DFT results

amorphous SiO2 surface carrying 4.1 × 10¹⁴ OH/cm², band of the torsion of OH bonded to Si (one mode per cell) at the reacting site after the step O-H* + SiH3(NiPr2) → O-SiH3* + HNiPr2, cell covering 1.5 square nanometres; PBEsol (remark: not checked against measurements; one small patch, and a learned potential made the glass; the product may have lower forms; less sure, as it couples to atoms that were held; rough, from few k-points); IR intensity per cell summed over both in-plane directions: 0.3 km/mol
amorphous In-Ga mixed oxide with a molar In-to-Ga ratio of 2:1, O atom (of a hydroxyl; neighbours Ga at 1.86 Å (which has 5 O), In at 2.16 Å (5 O); H at 1.026 Å; 1.03 Å from the defect) at interstitial H (charge +1; as a hydroxyl; nearest metals In at 2.3 Å, Ga at 2.4 Å, Ga at 2.7 Å, In at 3.0 Å and In at 3.2 Å), smeared by 1 eV, energy axis anchored to the peak position measured for ZnO; r2SCAN with a full core hole (remark: such values missed their lab check; a learned potential made the glass); oxygen K-edge photoabsorption onset (defined by σ reaching 0.25 Mb): 533.23 eV; centroid energy of the O K-edge absorption spectrum between 528 and 548 eV: 539.62 eV; photon energy of the 1st of 2 absorption maxima at the oxygen K edge: 535.0 eV; O K-edge NEXAFS peak energy (2nd peak out of 2): 539.3 eV
a-In–Ga–Zn–O with cation ratio In:Ga:Zn = 4:2:3, metal with a share of the trapped electrons at an O vacancy (charge 0); r2SCAN ΔSCF (remark: not checked against measurements; a learned potential made the glass; some sites may ionize in a larger cell; some sites include a lasting rearrangement of the glass); ΔEB(In 3d) relative to the In average in the defect-free film (mean of 24 sites where the atom is In): -0.32 eV; ΔEB(In 3d) relative to the In average in the defect-free film (minimum of 24 In sites): -0.87 eV; In 3d BE shift vs. the defect-free film's In mean (highest of 24 sites occupied by In): 0.09 eV; 1-standard-deviation spread of the In 3d XPS chemical shift over the 24 sites at which that atom is indium: 0.24 eV; In 3d core-level shift (CLS) averaged over the 4 sites with 3 O as bonded neighbours and referenced to the mean In binding energy in the defect-free film: -0.20 eV; In 3d core-level shift (CLS) averaged over the 13 sites with 4 O as bonded neighbours and referenced to the mean In binding energy in the defect-free film: -0.32 eV
fluorinated wurtzite ZnO(10-10), with 11.9 F per nm², ligand transfer F* + SiCl3(CH3) → Cl* + SiFCl2(CH3), which hands Cl to a top Zn atom (originally bonded to 4 F and 1 O), 1.34 nm² cell; r2SCAN+rVV10 (remark: not checked against measurements; the surface is metastable, as it has a lower form); E(most strongly bound state found) − E(separated reactants): -1.73 eV; energy of the separated products relative to the most strongly bound state found: 0.67 eV
monoclinic HfO2 in P21/c, Sc on Hf's site next to Si on Hf's site, charge 0, spin 1/2, about C1 symmetry, nucleus: Si with 5 O at 1.67 to 1.84 Å, part of the defect, 1.73 Å from the atom with the most spin; r2SCAN on HSE06 geometries (remark: a lower, rearranged state exists); Voronoi atomic spin population ρ: -0.004 electrons
amorphous Ga-Zn mixed oxide with a molar Ga-to-Zn ratio of 1:1, Zn atom (bonded to 4 O at 1.96 to 2.01 Å), sample 7, generated by quenching, no defect introduced; LAK on r2SCAN geometries (remark: such values missed their lab check; a learned potential made the glass); C_Q(⁶⁷Zn): -7.7 MHz
Mo in Im-3m, randomly placed Nb atoms on Mo sites, 12.0 per 100 lattice sites, atoms at rest, averaged over directions; PBEsol + Kubo-Greenwood; residual resistivity ρ0: 3.0 μΩ cm; ratio of residual resistivity ρ0 to defect content: 0.25 μΩ cm per % of sites
monoclinic zirconium oxide, Al_{Zr}–Hf_{Zr}, charge 0, spin 1/2, about C1 symmetry, nucleus: Hf with 7 O at 2.04 to 2.27 Å, part of the defect, 5.68 Å from the atom with the most spin; r2SCAN on HSE06 geometries (remark: a lower, rearranged state exists); Voronoi atomic spin population ρ: 0.000 electrons
monoclinic gallia, C_{O}–Ti_{Ga}, charge 0, spin 1/2, on the Ga site with 6 O at a mean 2.00 Å and the O site with 3 Ga at a mean 1.87 Å, about Cs symmetry, nucleus: Ga with 4 O at 1.83 to 1.87 Å, 3.32 Å from the atom with the most spin, mean of 2 alike; PBEsol on HSE06 geometries (remark: this charge is never the stable one; the isotropic part lacks core polarization); A_iso(⁶⁹Ga): -8.24 MHz; axial hyperfine coupling constant b of ⁶⁹Ga (with A∥ = a + 2b): 0.39 MHz
the gas-phase oxidative addition RhCl3 + CH4 → RhH(CH3)Cl3; ωB97X-D3(BJ) (remark: a ground state's spin is unsure); standard entropy of activation at 298 K (p° = 1 bar) on the triplet surface with respect to infinitely separated reactants: -123.2 J/(mol K); zero-point vibrational energy (ZPVE) contribution to the enthalpy of activation from the isolated reactants on the triplet surface: -2.0 kJ/mol
the transition state of the gas-phase protolysis ReF6 + HN(CH3)2 → Re(N(CH3)2)F5 + HF, doublet path; ωB97X-D3(BJ); H···F separation in the nascent bond: 1.04 Å; MBO of the forming H–F bond: 0.68
initially bare tetragonal SrTiO3(001), SrO-ended, after replacing 7.4 O per nm² by 2 Cl each, 1.21 nm² cell; r2SCAN+rVV10 (remark: a rebuilt layer, which a real surface needn't reach); vacuum level offset between the modified and unmodified surfaces (modified minus unmodified), referenced to the bulk-like region of the slab: 4.30 eV